Computed values

formula  space group  system  method  remark  result
H_i defect in amorphous In-Ga-Zn oxide, cation ratio In:Ga:Zn = 2:3:1  -  averaged over sites  DD-PBE0  a learned potential made the glass; not checked against measurements; leaves out levels buried in the valence band, so may be too shallow; some of its traps are shallow in r2SCAN, and may ionise in a larger cell  filled Kohn-Sham defect level relative to the conduction band minimum (charge -1, as a hydroxyl beside two trapped electrons) -1.88 eV
bare TiC(100)  -  reaction MoO2Cl2 → MoOCl2* + O*, 1.21 nm² cell  RPBE//r2SCAN+rVV10  not checked against measurements; a structure isn't fully relaxed  reaction energy from the separated reactants to the adsorbed products -0.28 eV
amorphous MgSiO3  -  one H2 molecule, at one cell's bottleneck, in a ring of 2 Mg, 3 Si and 5 O atoms, centred 1.98 Å from the nearest atom of the undisturbed glass, closest contact H to O 1.96 Å, at the transition state  r2SCAN+rVV10  a learned potential made the glass; bonds of the glass change  net charge of the molecule from Bader analysis -0.04 e; molecular bond distance d_mol 0.747 Å; largest single-atom displacement of the glass network 0.65 Å; ΔE_strain of the amorphous host 0.41 eV
Si0.5Ge0.5(100) 2×1 with a single F bonded to each dimer atom  -  etch step F(g) → F (on its neighbour Si), with the surface's Si-Si parted (the first reaction of F• near the Ge-Si dimer bond of (*Ge)2(*SiF)GeF), periodic surface cell, 1.22 nm² in area  r2SCAN+rVV10  a structure isn't fully relaxed; its electronic state is in doubt; one random arrangement of the alloy  zero-point energy correction to the reaction energy, from separated reactants to product 0.05 eV
amorphous Al2O3 with 7.2 OH per nm²  -  methoxo(methyl)bis(methylcyclopentadienyl)hafnium adsorbed, 2.22 nm² cell  transition-state theory on r2SCAN+rVV10  not checked against measurements; includes a rearrangement of the surface; one patch of a glass that a learned potential made; the slab has a lower form  Arrhenius activation energy for molecular desorption (250 °C) 1.31 eV; lg(A/s⁻¹) for desorption of the undissociated molecule, T = 250 °C 22.7; log10[k_des,mol (s⁻¹)] at 150 °C 7.1; log10[k_des,mol (s⁻¹)] at 250 °C 10.1; log10[k_des,mol (s⁻¹)] at 350 °C 12.1
reaction of PtCl2(CO)2 with SiH4 to form Pt(SiH3)Cl(CO)2 and HCl in the gas phase  -  -  PBE0-D3(BJ)//ωB97X-D3(BJ)  not checked against measurements  ΔHTS (298 K, singlet, step 1 of 2, vs. separated reactants) 97.8 kJ/mol
amorphous In-Zn-O with In:Zn = 1:1  -  In atom (bonded to 6 O; 2.94 Å from the defect) at interstitial H (charge +1; as a hydroxyl; nearest metals Zn at 2.3 Å, Zn at 2.5 Å, In at 2.6 Å, Zn at 2.9 Å and In at 2.9 Å)  r2SCAN  such values missed their lab check, which had only other elements; a learned potential made the glass  ¹¹⁵In quadrupole coupling C_Q (eQV_zz/h) 260 MHz; asymmetry parameter of the nuclear quadrupole interaction 0.28
amorphous In-Zn-O with In:Zn = 1:3  -  Zn atom (bonded to 4 O; to 5 O without the defect; 1.98 Å from the defect) at an O vacancy (charge +2; the missing O was bonded to 1 In and 3 Zn; nearest metals Zn at 2.0 Å, Zn at 2.3 Å, In at 2.6 Å, Zn at 2.7 Å and Zn at 3.3 Å)  LAK on r2SCAN geometries  such values missed their lab check; a learned potential made the glass  ⁶⁷Zn quadrupole coupling constant (C_Q) 22.4 MHz
layered hexagonal (held flat) Al0.75Sc0.25N with B on 8.33% of the cation sites  -  clamped to the wurtzite phase's (0001) plane at 0% biaxial strain, one quasi-random Al32Sc12B4N48 cell  r2SCAN  not checked against measurements  lattice constant a 3.210 Å; c-axis length 4.578 Å
loss of one O atom from adsorbed CH2CO to the Ir(211) surface, leaving CH2C* and O*  -  -  rev-vdW-DF2  not checked against measurements  reaction energy with each species adsorbed separately -0.51 eV
AlMe2Cl adsorbed on fluorinated monoclinic HfO2(-111), with 18.3 F per nm²  -  undissociated, 0.76 molecules/nm²  rev-vdW-DF2//r2SCAN+rVV10  not checked against measurements; counts from the monomer, though the vapour can be largely dimers; the surface is metastable, as it has a lower form; a bond of the surface opens  E_ads (negative for stable adsorption) -1.16 eV
Ru  P63/mmc  Ga on Ru's site at the basal ⟨a⟩ edge dislocation, Burgers vector 1/3⟨11-20⟩, line along ⟨1-100⟩, glide plane (0001), one defect per 9.3 Å of line  PBEsol  the same calculation in r2SCAN missed its lab check in other metals  binding energy to the dislocation (positive = attractive) 1.28 eV